CH$_2$NH$_2$* → CHNH$_2$* + H* on the Si-terminated NbSi$_2$(10-12) surface / RPBE//rev-vdW-DF2 (remark: the surface itself rearranges) / activation energy (E$_a$) relative to the adsorbed reactant state: 1.25 eV
gas-phase reaction SiMe3(NMe2) → SiHMe3 + MeN=CH2 / r²SCAN-D4//PBE0-D3(BJ) (remark: not checked against measurements) / ΔH_298K for the reaction: 149.1 kJ/mol
GaMe3 adsorbed on bare rutile TiO2(110), coverage 0.87 per nm², intact / ωB97M-V//r²SCAN+rVV10 (remark: not checked against measurements; depends on the slab's thickness; at best metastable, as a reacted form is lower in r2SCAN+rVV10) / binding energy to the surface (negative if bound): -0.89 eV
cuprite Cu$_2$O, C at the O position ($\mathrm{C_{O}}$) / r²SCAN / carbon Bader net charge at a total defect charge of +2: 0.24 e / carbon Bader net charge at a total defect charge of +1: 0.17 e / carbon Bader net charge at a total defect charge of -1: -0.95 e / carbon Bader net charge at a total defect charge of -2: -1.00 e
CH$_2$CH + O → C$_2$H$_2$ + OH reaction with all species adsorbed on Rh(211) / harmonic transition-state theory on r²SCAN+rVV10//rev-vdW-DF2 (remark: the same calculation in rev-vdW-DF2 missed its lab check on barriers; the slab's lower magnetic state isn't used) / log10 of the forward rate coefficient in s⁻¹ per surface site at 200 °C, for unit coverages of the reactants: 1.9 / log10 of the forward rate coefficient in s⁻¹ per surface site at 300 °C, for unit coverages of the reactants: 3.8 / log10 of the forward rate coefficient in s⁻¹ per surface site at 400 °C, for unit coverages of the reactants: 5.1 / log10 k$_b$ (s⁻¹ per site, unit coverages) at 300 °C: -2.9
P interstitial in a-Ti$_{37}$Al$_{27}$C$_{36}$, relaxed from the largest voids, mean over sites / r²SCAN (remark: not checked against measurements; a learned potential made the glass) / E$_{sol}$ (ref. bulk P): -0.56 eV
methylated a-SiO$_2$ representing SiOCH, with surface densities of 2.8 nm⁻² for Si-CH$_3$ and 1.4 nm⁻² for OH, reaction O-H* + Ru(acac)2(CO)2 → O-Ru(acac)(CO)2* + Hacac (Ru(acac)2(CO)2 = bis(acetylacetonato)dicarbonylruthenium) at a full inhibitor layer of (dimethylamino)trimethylsilane (bound by SiMe3(NMe2) + H* → SiC3H9* + C2H7N; 0.7 per nm²), 1.45 nm² cell, gas at 10 Pa / transition-state theory on r²SCAN+rVV10 (remark: not checked against measurements; from a constrained structure, not a true saddle; one patch of a glass that a learned potential made; the slab may have a lower form; the top may be a constrained point on the way into the layer; with estimated vibrations) / Arrhenius activation energy of the reaction from the adsorbed state at 250 °C: 2.15 eV / log10 of the prefactor of the reaction from the adsorbed state in s⁻¹ at 250 °C: 11.7 / log10 k$_{fwd}$ (k$_{fwd}$ in s⁻¹, adsorbed reactant) at 250 °C: -9.0 / log10 of the reverse rate constant in s⁻¹ at 250 °C: 4.1 / log10 of the reactive sticking coefficient at 250 °C: -19.6
an isolated pair of neutral Ne atoms, lowest electronic state found, head-on collision, by centre-of-mass energy / scalar-relativistic PBE0 (remark: the same calculation in r2SCAN missed its lab check on noble gases' repulsion below 80 eV) / closest-approach distance at 1 eV: 1.785 angstrom / closest-approach distance at 3 eV: 1.549 angstrom / closest-approach distance at 10 eV: 1.288 angstrom / closest-approach distance at 30 eV: 1.043 angstrom / closest-approach distance at 100 eV: 0.688 angstrom / closest-approach distance at 300 eV: 0.4821 angstrom
bare Mo(110), Mo(CO)6 adsorbed on a full inhibitor layer of C6H6 (bound by C6H6 → C6H5* + ½ H2; 2.6 per nm²), 1.54 nm² cell, gas at 10 Pa / transition-state theory on optB88-vdW//r²SCAN+rVV10 (remark: not checked against measurements; it binds more strongly between the inhibitors; with estimated vibrations) / lg θ$_{eq}$ for molecular adsorption at 250 °C, with no reactions considered: -7.3
gaseous tetrakis(tert-butoxo)titanium (Ti(OtBu)4), Ti atom (bonded to 4 O), isolated molecule / RPBE ΔSCF on r²SCAN+rVV10 geometries (remark: its calibration, in a metal, may not carry over; less sure for a transition metal in a compound) / Ti 2p3/2 BE (vs. E$_{vac}$, one-point calibration to experiment): 461.85 eV
amorphous InGaZnO4 (cooled at 270 K/ps), O vacancy (charge +1; the missing O was bonded to 2 In, 1 Ga and 1 Zn; nearest metals Ga at 1.9 Å, Zn at 2.0 Å, In at 2.2 Å, In at 2.3 Å and In at 3.7 Å) / LAK on r²SCAN geometries (remark: not checked against measurements; a learned potential made the glass; it may ionize in a larger cell; this form is never the stable one in HSE06) / rms width of the whole ESR spectrum from In, Ga and H hyperfine coupling: 161.2 mT / square root of the second central moment of the full EPR spectrum due to In, Ga and H hyperfine interactions without the nucleus contributing most: 76.6 mT / effective fraction of the ~170-atom cell over which the spin is delocalised (participation ratio): 0.145
Si, Ge on a lattice site paired with H at an interstitial site ($\mathrm{Ge_{Si}}$–$\mathrm{H_{i}}$), net spin 1 μB at charge 0 and 0 μB at charge -1, in a metastable form at charge 0 / HISS (remark: one charge is never the lowest (negative U); such values missed their lab check) / emission FWHM at 0 K for electron capture in charge state 0: 0.14 eV / photoluminescence linewidth at 0 K for recombination of a valence-band hole with the defect in charge state -1: 0.12 eV
single-layer SnS sheet with the SnS-type lattice, at -2% biaxial strain, uniform polarization reversal at fixed lattice, s is the path length over all atoms / r²SCAN+rVV10 (remark: not checked against measurements) / off-centre displacement of the metal atoms along the armchair axis at s = 0.12 Å: 0.30 angstrom / off-centre displacement of the metal atoms along the armchair axis at s = 0.26 Å: 0.19 angstrom / off-centre displacement of the metal atoms along the armchair axis at s = 0.38 Å: 0.10 angstrom / off-centre displacement of the metal atoms along the armchair axis at s = 0.47 Å: 0.05 angstrom / off-centre displacement of the metal atoms along the armchair axis at s = 0.6 Å: 0.00 angstrom
HCOOH + F → HCOO + HF reaction with all species adsorbed on Ir(211) / rev-vdW-DF2 (remark: this method missed its lab check; a lower minimum lies just before the saddle; the saddle is mainly another motion than the bond's breaking) / activation barrier from reactants adsorbed at infinite separation: 0.03 eV
a-In–Ga–Zn–O with cation ratio In:Ga:Zn = 5:1:3, O atom (bonded to 3 In and 1 Zn at 1.94 to 2.31 Å), defect-free, quenched sample 1 / r²SCAN (remark: such values missed their lab check; a learned potential made the glass) / ¹⁷O quadrupole coupling constant (C_Q): 2.87 MHz / asymmetry η$_Q$ of the quadrupole coupling tensor: 0.36
bare a-HfO$_2$, ligand transfer O* + SiF4 → O-SiF3* + F*, which hands F to a top Hf atom (originally bonded to 5 O), 1.19 nm² cell / RPBE//r²SCAN+rVV10 (remark: not checked against measurements; one patch of a glass that a learned potential made) / E(product) − E(separated reactants): -1.40 eV / product energy relative to the isolated reactants, at the most favourable site found: -1.55 eV